Simulation summary

[learned potential, on a structure that it relaxed and DFT didn't] orthorhombic ScHf2IrGeSi (Cmcm, orthorhombic), (010) surface, slab: large: adsorption energy of CO predicted by a machine-learned interatomic potential on its own optimized structure, with no DFT optimization = -0.63 eV
[learned potential, on a structure that it relaxed and DFT didn't] tetragonal ZrVGe (I4/mmm, tetragonal), (001) surface: adsorption energy of CO predicted by a machine-learned interatomic potential on its own optimized structure, with no DFT optimization = -1.27 eV
[learned potential, on a structure that it relaxed and DFT didn't] rhombohedral Zr2IrAl3 (R-3m, rhombohedral), (10-11) surface: adsorption energy of CO predicted by a machine-learned interatomic potential on its own optimized structure, with no DFT optimization = -2.22 eV
[learned potential, on a structure that it relaxed and DFT didn't] hexagonal WRu3 (P-6m2, hexagonal), (0001) surface: adsorption energy of CO predicted by a machine-learned interatomic potential on its own optimized structure, with no DFT optimization = -1.65 eV
[learned potential, on a structure that it relaxed and DFT didn't] LiRhAl2 (Fm-3m), (111) surface: adsorption energy of CO predicted by a machine-learned interatomic potential on its own optimized structure, with no DFT optimization = -0.83 eV
[learned potential, on a structure that it relaxed and DFT didn't] rhombohedral Pd4GaAl4 (R-3m, rhombohedral), (0001) surface, slab: large: adsorption energy of CO predicted by a machine-learned interatomic potential on its own optimized structure, with no DFT optimization = -0.22 eV
[learned potential, on a structure that it relaxed and DFT didn't] Ti2TcNi2Ga (P-3m1), (11-20) surface: adsorption energy of CO predicted by a machine-learned interatomic potential on its own optimized structure, with no DFT optimization = -1.67 eV
[learned potential, on a structure that it relaxed and DFT didn't] orthorhombic Zr2IrPtAuHg (Amm2, orthorhombic), (100) surface: adsorption energy of CO predicted by a machine-learned interatomic potential on its own optimized structure, with no DFT optimization = -1.70 eV